Calculations on an In vacancy (V_In) in bixbyite indium oxide (charge +1, spin 1, on the In site with 6 O at a mean 2.19 Å, about C1 symmetry) with DD-PBE0 on HSE06 geometries (remark: a lower, rearranged state exists; the state is in doubt) yield a net spin on all the In atoms of -0.02 electrons and a net spin on all the O atoms of 2.02 electrons.